DFT results

Crystal	Symmetry	Functional	Remark	Calculated energy gap [eV]
SmTbO2Te	I4mm, No. 107	HSE06	4f levels left out	1.9
CdNp4O12	P-1, No. 2	r2SCAN	-	1.0
TaMnB	Pmma, No. 51	r2SCAN	-	0.0
EuY2Si3O10	P-1, No. 2	r2SCAN	-	0.9
CdB12H12	Cc, No. 9	HSE06	-	4.6
Fr2ScBr5	P4/mmm	r²SCAN+rVV10	-	3.1
Zr4AsN3	P63/mmc	HSE06	-	0.0
Gd3N2S	P-3m1, No. 164	HSE06	-	0.0